Task: estimate the DFT-PBEsol result for wurtzite GaN co-doped with Be (4.17% of cation sites) and Hf (4.17% of cation sites) (stress-free, one quasi-random Ga44Be2Hf2N48 cell) (remark: the same calculation in r2SCAN+rVV10 missed its lab check).
Answer: ε∞ (E ⊥ c) 5.91 and high-frequency relative permittivity ε_∞ along c 6.11

Task: estimate the r2SCAN+rVV10 result for Zr-doped wurtzite ZnO with Zr on 2.08% of cation sites and charge-compensating vacancies on 2.08% of cation sites (stress-free, one quasi-random Zn46ZrO48 cell) (remark: this method missed its lab check).
Answer: ε∞ (E ⊥ c) 4.34 and high-frequency relative permittivity ε_∞ along c 4.40

Task: estimate the DFT-PBEsol result for wurtzite AlN with Mg and Hf substituting for 25% and 25% of all cations, respectively, and occupying entire [0001] cation columns (stress-free, Al24Mg12Hf12N48 cell) (remark: the same calculation in r2SCAN+rVV10 missed its lab check).
Answer: ε∞ (E ⊥ c) 5.36 and high-frequency relative permittivity ε_∞ along c 5.80

Q: What does r2SCAN+rVV10 give for wurtzite GaN with Be on 4.17% of the cation sites and Zr on 4.17% of the cation sites (stress-free, one quasi-random Ga44Be2Zr2N48 cell) (remark: this method missed its lab check)?
A: The ε∞ (E ⊥ c) is 5.49 and the high-frequency relative permittivity ε_∞ along c is 5.66.

Task: estimate the DFT-r2SCAN result for Se-doped wurtzite Zn0.67Mg0.33O (4.17% anion substitution) (stress-free, one quasi-random Zn32Mg16O46Se2 cell) (remark: the same calculation in r2SCAN+rVV10 missed its lab check).
Answer: ε∞ (E ⊥ c) 3.80 and high-frequency relative permittivity ε_∞ along c 3.89

Task: estimate the DFT-PBEsol result for In-doped wurtzite ZnO with In on 8.33% of cation sites and charge-compensating vacancies on 4.17% of cation sites (stress-free, one quasi-random Zn42In4O48 cell) (remark: the same calculation in r2SCAN+rVV10 missed its lab check; the gap is narrow, which makes responses unsure).
Answer: ε∞ (E ⊥ c) 5.41 and high-frequency relative permittivity ε_∞ along c 5.38

Task: estimate the DFT-HSE06 result for wurtzite GaN co-doped with Li (16.7% of cation sites) and Ta (16.7% of cation sites) (stress-free, one quasi-random Ga32Li8Ta8N48 cell) (remark: the same calculation in r2SCAN+rVV10 missed its lab check).
Answer: ε∞ (E ⊥ c) 5.61 and high-frequency relative permittivity ε_∞ along c 5.88

Task: estimate the DFT-HSE06 result for wurtzite ZnO co-doped with Na (25% of cation sites) and In (25% of cation sites) (stress-free, one quasi-random Zn24Na12In12O48 cell) (remark: the same calculation in r2SCAN+rVV10 missed its lab check).
Answer: ε∞ (E ⊥ c) 3.59 and high-frequency relative permittivity ε_∞ along c 3.64

Q: What does r2SCAN+rVV10 give for La-doped wurtzite Zn0.67Mg0.33O with La on 4.17% of cation sites and charge-compensating vacancies on 2.08% of cation sites (stress-free, one quasi-random Zn29Mg16La2O48 cell) (remark: this method missed its lab check)?
A: The ε∞ (E ⊥ c) is 3.67 and the high-frequency relative permittivity ε_∞ along c is 3.73.